Computed values

SbAsTe₃ in No. 12 | AMSET without the carriers' screening of phonons (r2SCAN's bands fitted to HSE06's, with spin-orbit coupling) | AMSET thermopower at n = 10¹⁹ cm⁻³ and T = 600 K: -330 μV K⁻¹ | polar optical phonon scattering rate of electrons in the pure crystal at 600 K: 71.4 per ps | fraction of electron scattering due to polar phonons in the pure crystal at 600 K: 86 % | AMSET n-type conductivity at 600 K for n = 10¹⁹ cm⁻³: 146 S/cm
mercury zinc tin telluride (HgZnSnTe₄) in No. 82, temperature: 600, bands: hse06, carriers: electrons, doping: 19 | AMSET without the carriers' screening of phonons (r2SCAN's bands fitted to HSE06's, with spin-orbit coupling) | AMSET thermopower at n = 10¹⁹ cm⁻³ and T = 600 K: -373 μV K⁻¹ | peak n-type thermoelectric power factor S²σ at 600 K from AMSET: 16.2 μW/(cm K²) | (S²σ)_max along the best-performing axis (n-type, T = 600 K, AMSET): 22.9 μW/(cm K²) | AMSET n-type PF_best/PF_worst at 600 K and the optimal doping for the best axis: 7.3 | maximum figure of merit zT under electron doping at 600 K using an assumed lattice thermal conductivity: 0.67
sulvanite-type Cu₃VTe₄, temperature: 600, bands: hse06, carriers: electrons, doping: 19 | AMSET without the carriers' screening of phonons (r2SCAN's bands fitted to HSE06's, with spin-orbit coupling) | AMSET thermopower at n = 10¹⁹ cm⁻³ and T = 600 K: -531 μV K⁻¹ | peak n-type thermoelectric power factor S²σ at 600 K from AMSET: 48.5 μW/(cm K²) | (S²σ)_max along the best-performing axis (n-type, T = 600 K, AMSET): 48.5 μW/(cm K²) | AMSET n-type PF_best/PF_worst at 600 K and the optimal doping for the best axis: 1.0 | maximum figure of merit zT under electron doping at 600 K using an assumed lattice thermal conductivity: 1.48
PbSnS2 in P21/m, temperature: 600, bands: hse06, carriers: electrons, doping: 19 | AMSET without the carriers' screening of phonons (r2SCAN's bands fitted to HSE06's, without spin-orbit coupling) | AMSET thermopower at n = 10¹⁹ cm⁻³ and T = 600 K: -333 μV K⁻¹ | peak n-type thermoelectric power factor S²σ at 600 K from AMSET: 32.0 μW/(cm K²) | (S²σ)_max along the best-performing axis (n-type, T = 600 K, AMSET): 55.9 μW/(cm K²) | AMSET n-type PF_best/PF_worst at 600 K and the optimal doping for the best axis: 2.8 | maximum figure of merit zT under electron doping at 600 K using an assumed lattice thermal conductivity: 0.66
BaCu₂GeTe₄ in No. 152, temperature: 600, bands: hse06, carriers: electrons, doping: 19 | AMSET without the carriers' screening of phonons (r2SCAN's bands fitted to HSE06's, with spin-orbit coupling) | AMSET thermopower at n = 10¹⁹ cm⁻³ and T = 600 K: -369 μV K⁻¹ | peak n-type thermoelectric power factor S²σ at 600 K from AMSET: 11.8 μW/(cm K²) | (S²σ)_max along the best-performing axis (n-type, T = 600 K, AMSET): 14.4 μW/(cm K²) | AMSET n-type PF_best/PF_worst at 600 K and the optimal doping for the best axis: 2.2 | maximum figure of merit zT under electron doping at 600 K using an assumed lattice thermal conductivity: 0.56
sodium gallium antimonide (NaGaSb₄) in No. 62, temperature: 600, bands: hse06, carriers: electrons, doping: 19 | AMSET without the carriers' screening of phonons (r2SCAN's bands fitted to HSE06's, with spin-orbit coupling) | AMSET thermopower at n = 10¹⁹ cm⁻³ and T = 600 K: -346 μV K⁻¹ | peak n-type thermoelectric power factor S²σ at 600 K from AMSET: 29.0 μW/(cm K²) | (S²σ)_max along the best-performing axis (n-type, T = 600 K, AMSET): 42.0 μW/(cm K²) | AMSET n-type PF_best/PF_worst at 600 K and the optimal doping for the best axis: 3.0 | maximum figure of merit zT under electron doping at 600 K using an assumed lattice thermal conductivity: 0.80
mercury zinc sulfide (Hg₃ZnS₄) in No. 121, temperature: 600, bands: hse06, carriers: electrons, doping: 19 | AMSET without the carriers' screening of phonons (r2SCAN's bands fitted to HSE06's, with spin-orbit coupling) | AMSET thermopower at n = 10¹⁹ cm⁻³ and T = 600 K: -129 μV K⁻¹ | peak n-type thermoelectric power factor S²σ at 600 K from AMSET: 3.0 μW/(cm K²) | (S²σ)_max along the best-performing axis (n-type, T = 600 K, AMSET): 3.1 μW/(cm K²) | AMSET n-type PF_best/PF_worst at 600 K and the optimal doping for the best axis: 1.1 | maximum figure of merit zT under electron doping at 600 K using an assumed lattice thermal conductivity: 0.16
zinc blende MgTe, temperature: 600, bands: hse06, carriers: electrons, doping: 19 | AMSET without the carriers' screening of phonons (r2SCAN's bands fitted to HSE06's, with spin-orbit coupling) | AMSET thermopower at n = 10¹⁹ cm⁻³ and T = 600 K: -195 μV K⁻¹ | peak n-type thermoelectric power factor S²σ at 600 K from AMSET: 6.3 μW/(cm K²) | (S²σ)_max along the best-performing axis (n-type, T = 600 K, AMSET): 6.3 μW/(cm K²) | AMSET n-type PF_best/PF_worst at 600 K and the optimal doping for the best axis: 1.0 | maximum figure of merit zT under electron doping at 600 K using an assumed lattice thermal conductivity: 0.20